{"formula": "B20 RuGe", "case": "XPS Ge 3d signal, reference: germanium, in space group 227", "xc": "DFT-r2SCAN", "binding energy below the valence band edge [eV]": 29.06, "core-level shift [eV]": -0.30, "initial-state contribution to the binding energy shift [eV]": -0.06, "final-state contribution to the core-level shift [eV]": -0.24}
{"formula": "Cr2O3", "sg": "R-3c", "case": "O 1s core level", "xc": "DFT-HSE06", "binding energy below the valence band edge [eV]": 527.34}
{"formula": "La2Sn2O7 (lanthanum stannate)", "sg": "Fd-3m", "case": "XPS La 3d5/2 signal", "xc": "DFT-HSE06", "binding energy below the valence band edge [eV]": 826.98}
{"formula": "wurtz-stannite Cu2HgSiS4", "case": "XPS Si 2p signal, reference: silicon, in space group 227", "xc": "DFT-r2SCAN", "binding energy below the valence band edge [eV]": 101.01, "core-level shift [eV]": 2.22, "initial-state contribution to the binding energy shift [eV]": 1.92, "final-state contribution to the core-level shift [eV]": 0.30}
{"formula": "Cu2ZnSnS4", "sg": "I-4", "case": "Zn 2p core level, reference: zinc, in space group 194", "xc": "DFT-r2SCAN", "binding energy below the valence band edge [eV]": 1021.93, "core-level shift [eV]": 0.13, "initial-state contribution to the binding energy shift [eV]": -0.83, "final-state contribution to the core-level shift [eV]": 0.96}
{"formula": "alpha-strontium metatantalate", "case": "XPS Ta 4f signal, reference: tantalum, in space group 229", "xc": "DFT-r2SCAN", "binding energy below the valence band edge [eV]": 23.34, "core-level shift [eV]": 1.74, "initial-state contribution to the binding energy shift [eV]": -0.12, "final-state contribution to the core-level shift [eV]": 1.85}
{"formula": "CaYO(BO3)", "sg": "Pnma", "case": "XPS B 1s signal, reference: ZrB2, in space group 191", "xc": "DFT-r2SCAN", "binding energy below the valence band edge [eV]": 189.06, "core-level shift [eV]": 1.16, "initial-state contribution to the binding energy shift [eV]": -1.74, "final-state contribution to the core-level shift [eV]": 2.90}
{"formula": "diindium pentatelluride(I)", "case": "XPS Te 3d signal, reference: NiTe2, in space group 164", "xc": "DFT-r2SCAN", "binding energy below the valence band edge [eV]": 572.35, "core-level shift [eV]": -0.27, "initial-state contribution to the binding energy shift [eV]": -0.88, "final-state contribution to the core-level shift [eV]": 0.62}
{"formula": "BeTe", "sg": "F-43m", "case": "Te 3d5/2 core level", "xc": "DFT-HSE06", "binding energy below the valence band edge [eV]": 569.40}
{"formula": "koechlinite (Bi2MoO6)", "case": "XPS Bi 4f7/2 signal", "xc": "DFT-HSE06", "binding energy below the valence band edge [eV]": 155.22}
{"formula": "SrAl2Si2O8", "sg": "C2/c", "case": "O 1s core level, reference: IrO2, in space group 136", "xc": "DFT-r2SCAN", "binding energy below the valence band edge [eV]": 529.02, "core-level shift [eV]": -0.98, "initial-state contribution to the binding energy shift [eV]": -4.07, "final-state contribution to the core-level shift [eV]": 3.09}
{"formula": "X2-Y2SiO5", "sg": "C2/c", "case": "Si 2p core level, reference: silicon, in space group 227", "xc": "DFT-r2SCAN", "binding energy below the valence band edge [eV]": 98.96, "core-level shift [eV]": 0.17, "initial-state contribution to the binding energy shift [eV]": -1.95, "final-state contribution to the core-level shift [eV]": 2.11}
{"formula": "BN", "sg": "F-43m", "case": "N 1s core level", "xc": "DFT-HSE06", "binding energy below the valence band edge [eV]": 395.93}
{"formula": "BaZnO2 (barium zinc oxide)", "sg": "P3121", "case": "XPS O 1s signal", "xc": "DFT-HSE06", "binding energy below the valence band edge [eV]": 526.44}
{"formula": "rock-salt PbTe", "sg": "Fm-3m", "case": "Te 3d5/2 core level", "xc": "DFT-HSE06", "binding energy below the valence band edge [eV]": 568.77}
{"formula": "Zn3Se2S", "sg": "Cc", "case": "XPS Se 3d5/2 signal", "xc": "DFT-HSE06", "binding energy below the valence band edge [eV]": 52.47}
{"formula": "MgB2C2", "sg": "Cmce", "case": "XPS Mg 2p3/2 signal", "xc": "DFT-HSE06", "binding energy below the valence band edge [eV]": 49.57}
{"formula": "alpha-plumbous oxide", "sg": "P4/nmm", "case": "XPS Pb 4f7/2 signal", "xc": "DFT-HSE06", "binding energy below the valence band edge [eV]": 135.40}
{"formula": "ScSb3Te6", "sg": "R-3m", "case": "XPS Te 3d5/2 signal", "xc": "DFT-HSE06", "binding energy below the valence band edge [eV]": 569.05}
{"formula": "Ga3AlO6", "sg": "P-1", "case": "XPS Ga 2p3/2 signal", "xc": "DFT-HSE06", "binding energy below the valence band edge [eV]": 1112.02}
{"formula": "Sr2PtIrO6", "sg": "C2/m", "case": "XPS Pt 4f signal, reference: platinum, in space group 225", "xc": "DFT-r2SCAN", "binding energy below the valence band edge [eV]": 71.96, "core-level shift [eV]": 0.89, "initial-state contribution to the binding energy shift [eV]": -0.01, "final-state contribution to the core-level shift [eV]": 0.90}
{"formula": "NaCaVF6", "sg": "P42nm", "case": "XPS Ca 2p3/2 signal", "xc": "DFT-HSE06", "binding energy below the valence band edge [eV]": 344.95}
{"formula": "2H delafossite YCuO2", "case": "XPS Y 3d signal, reference: yttrium, in space group 194", "xc": "DFT-r2SCAN", "binding energy below the valence band edge [eV]": 156.12, "core-level shift [eV]": 0.32, "initial-state contribution to the binding energy shift [eV]": -1.89, "final-state contribution to the core-level shift [eV]": 2.21}
{"formula": "InAlSb2", "sg": "I-42d", "case": "XPS In 3d signal, reference: indium, in space group 139", "xc": "DFT-r2SCAN", "binding energy below the valence band edge [eV]": 444.05, "core-level shift [eV]": 0.15, "initial-state contribution to the binding energy shift [eV]": -0.28, "final-state contribution to the core-level shift [eV]": 0.43}
{"formula": "alpha-Al4SiC4", "case": "XPS Si 2p signal, reference: silicon, in space group 227", "xc": "DFT-r2SCAN", "binding energy below the valence band edge [eV]": 99.86, "core-level shift [eV]": 1.07, "initial-state contribution to the binding energy shift [eV]": 0.40, "final-state contribution to the core-level shift [eV]": 0.67}
{"formula": "kesterite Ag2ZnSiSe4", "case": "XPS Se 3d5/2 signal", "xc": "DFT-HSE06", "binding energy below the valence band edge [eV]": 52.86}
{"formula": "Lu2(CN2)3 (lutetium carbodiimide)", "sg": "R-3c", "case": "XPS N 1s signal, reference: TiN, in space group 225", "xc": "DFT-r2SCAN", "binding energy below the valence band edge [eV]": 396.29, "core-level shift [eV]": -0.88, "initial-state contribution to the binding energy shift [eV]": -2.82, "final-state contribution to the core-level shift [eV]": 1.94}
{"formula": "calcite (calcium carbonate)", "case": "XPS O 1s signal, reference: IrO2, in space group 136", "xc": "DFT-r2SCAN", "binding energy below the valence band edge [eV]": 530.00, "core-level shift [eV]": 0.00, "initial-state contribution to the binding energy shift [eV]": -2.98, "final-state contribution to the core-level shift [eV]": 2.98}
{"formula": "tetradymite (Bi2Te2S)", "sg": "R-3m", "case": "XPS Bi 4f signal, reference: bismuth, in space group 166", "xc": "DFT-r2SCAN", "binding energy below the valence band edge [eV]": 157.52, "core-level shift [eV]": 0.52, "initial-state contribution to the binding energy shift [eV]": 0.30, "final-state contribution to the core-level shift [eV]": 0.22}
{"formula": "ilmenite nickel titanium trioxide", "case": "XPS O 1s signal", "xc": "DFT-HSE06", "binding energy below the valence band edge [eV]": 526.75}
{"formula": "AgTa(PO4)2", "sg": "C2/m", "case": "XPS Ta 4f7/2 signal", "xc": "DFT-HSE06", "binding energy below the valence band edge [eV]": 25.09}
{"formula": "ceria (ceric oxide)", "case": "XPS O 1s signal", "xc": "DFT-HSE06", "binding energy below the valence band edge [eV]": 525.69}